{"formula": "trigonal SiO2(10-11)/Li2PdO2(001) interface, fit 2", "xc": "r2SCAN+rVV10 with HSE06 band edges", "valence offset (film less substrate) [eV]": -2.52, "conduction offset (film less substrate) [eV]": 2.10}
{"formula": "Ge(110)/LaGaO3(100) interface", "xc": "r2SCAN+rVV10 with HSE06 band edges", "valence offset (film less substrate) [eV]": 4.71, "conduction offset (film less substrate) [eV]": -0.122}
{"formula": "t-HfO2(100)/CaSb2O6(10-12) interface", "xc": "r2SCAN+rVV10 with HSE06 band edges", "valence offset (film less substrate) [eV]": 0.631, "conduction offset (film less substrate) [eV]": 2.13}
{"formula": "cubic ZnS(110)/Sc2Se3(001) interface", "xc": "r2SCAN+rVV10 with HSE06 band edges", "valence offset (film less substrate) [eV]": -0.930, "conduction offset (film less substrate) [eV]": 1.22}
{"formula": "Ag2ZnSnS4(110)/hexagonal ZnS(10-10) [4H polytype] interface", "xc": "r2SCAN+rVV10 with HSE06 band edges", "valence offset (film less substrate) [eV]": 0.819, "conduction offset (film less substrate) [eV]": -1.30}
{"formula": "P-3m1 Ho2O2Se(01-11) on Pm-3m SrTiO3(100)", "xc": "r2SCAN+rVV10 with HSE06 band edges", "remark": "4f levels left out", "valence offset (film less substrate) [eV]": 1.83, "conduction offset (film less substrate) [eV]": 1.45}
{"formula": "PrOI(001)/BaSnO3(100) interface", "xc": "r2SCAN+rVV10 with HSE06 band edges", "remark": "4f levels left out", "valence offset (film less substrate) [eV]": -0.860, "conduction offset (film less substrate) [eV]": 0.876}
{"formula": "AgGaSe2(110)/tetragonal BaTiO3(110) interface", "xc": "r2SCAN+rVV10 with HSE06 band edges", "valence offset (film less substrate) [eV]": 2.73, "conduction offset (film less substrate) [eV]": 0.831}
{"formula": "RbSmO2(0001)/GeS(100) interface", "xc": "r2SCAN+rVV10 with HSE06 band edges", "remark": "4f levels left out", "valence offset (film less substrate) [eV]": 0.824, "conduction offset (film less substrate) [eV]": 4.02}
{"formula": "MgF2(100)/SrHBr(001) interface", "xc": "r2SCAN+rVV10 with HSE06 band edges", "valence offset (film less substrate) [eV]": -4.59, "conduction offset (film less substrate) [eV]": 0.270}
{"formula": "R-3m CuAlO2(01-12) on P63/mmc MoSe2(0001)", "xc": "r2SCAN+rVV10 with HSE06 band edges", "valence offset (film less substrate) [eV]": -0.630, "conduction offset (film less substrate) [eV]": 1.47}
{"formula": "Fm-3m PbSe(110) on Ama2 Sr2GeSe4(010), fit 2", "xc": "r2SCAN+rVV10 with HSE06 band edges", "valence offset (film less substrate) [eV]": 0.587, "conduction offset (film less substrate) [eV]": -1.73}
{"formula": "GaF3(10-14)/Ge(110) interface", "xc": "r2SCAN+rVV10 with HSE06 band edges", "valence offset (film less substrate) [eV]": -6.47, "conduction offset (film less substrate) [eV]": 0.618}
{"formula": "Sn2S3(001)/BaF2(111) interface", "xc": "r2SCAN+rVV10 with HSE06 band edges", "valence offset (film less substrate) [eV]": 4.02, "conduction offset (film less substrate) [eV]": -3.59}
{"formula": "Si(111)/hexagonal MoTe2(0001) interface", "xc": "r2SCAN+rVV10 with HSE06 band edges", "valence offset (film less substrate) [eV]": -0.0754, "conduction offset (film less substrate) [eV]": -0.168}
{"formula": "R-3m TlSbTe2(0001) on Fm-3m MgSe(100)", "xc": "r2SCAN+rVV10 with HSE06 band edges", "valence offset (film less substrate) [eV]": 1.35, "conduction offset (film less substrate) [eV]": -1.07}
{"formula": "ZnSe2(110)/AlSb(110) interface, fit 2", "xc": "r2SCAN+rVV10 with HSE06 band edges", "valence offset (film less substrate) [eV]": -0.533, "conduction offset (film less substrate) [eV]": -0.435}
{"formula": "F-43m AlAs(110) on I4/mmm Ba2ZnN2(001)", "xc": "r2SCAN+rVV10 with HSE06 band edges", "valence offset (film less substrate) [eV]": -1.07, "conduction offset (film less substrate) [eV]": -0.273}
{"formula": "Ag2BaSnS4(010)/Ag3PSe4(010) interface", "xc": "r2SCAN+rVV10 with HSE06 band edges", "valence offset (film less substrate) [eV]": 0.422, "conduction offset (film less substrate) [eV]": 0.415}
{"formula": "Na2Te(111)/CuInS2(101) interface", "xc": "r2SCAN+rVV10 with HSE06 band edges", "valence offset (film less substrate) [eV]": -0.0544, "conduction offset (film less substrate) [eV]": 1.48}
{"formula": "AgScO2(11-20)/cubic ZrO2(111) interface, fit 2", "xc": "r2SCAN+rVV10 with HSE06 band edges", "valence offset (film less substrate) [eV]": 1.50, "conduction offset (film less substrate) [eV]": 0.0245}
{"formula": "YVO4(100)/TlInTe2(110) interface", "xc": "r2SCAN+rVV10 with HSE06 band edges", "valence offset (film less substrate) [eV]": -3.98, "conduction offset (film less substrate) [eV]": -0.442}
{"formula": "trigonal GeO2(10-11)/KBiS2(11-20) interface", "xc": "r2SCAN+rVV10 with HSE06 band edges", "valence offset (film less substrate) [eV]": -2.62, "conduction offset (film less substrate) [eV]": 1.12}
{"formula": "AlAs(110)/SrSnO3(001) interface", "xc": "r2SCAN+rVV10 with HSE06 band edges", "valence offset (film less substrate) [eV]": 3.36, "conduction offset (film less substrate) [eV]": 1.76}